Simulation summary

* ZrGeO$_4$ (zirconium orthogermanate) [P2/c]: PBE formation enthalpy -2.4 eV/atom
* ordered Zr$_{0.5}$Hf$_{0.5}$O$_2$ [C2/m]: PBEsol (remark: doubtful) formation enthalpy -3.5 eV/atom
* Sr$_2$HfSnO$_6$ [I4/m]: vdW-DF (remark: doubtful: it includes the strain energy of another functional's geometry) formation enthalpy -3.0 eV/atom
* KGdSn$_2$O$_6$ [P4/mmm]: PBEsol formation enthalpy -2.2 eV/atom
* PbGe7 [Pmm2]: PET-OMat-S (machine-learned potential) formation enthalpy 0.1 eV/atom
* TiCoAl [P3m1]: PET-OMat-S (machine-learned potential) formation enthalpy -0.1 eV/atom
* TaWCN [Pmm2]: MS2 (remark: doubtful: it includes the strain energy of another functional's geometry) formation enthalpy -0.6 eV/atom
* SiGe$_2$C [R3m]: rev-vdW-DF2 formation enthalpy 0.5 eV/atom
* ordered In$_{0.5}$Ga$_{0.25}$Al$_{0.25}$Sb [Pmm2]: PBEsol formation enthalpy -0.1 eV/atom
* InB$_2$As$_3$ [P$\bar{6}$m2]: PBE+D3(BJ) formation enthalpy 0.4 eV/atom
* LuVMo$_2$ [P2/m]: SevenNet-l3i5 (machine-learned potential) formation enthalpy 0.3 eV/atom
* ordered Sn$_{0.2}$Si$_{0.8}$C [P3m1]: SCAN (remark: doubtful: it includes the strain energy of another functional's geometry) formation enthalpy 0.0 eV/atom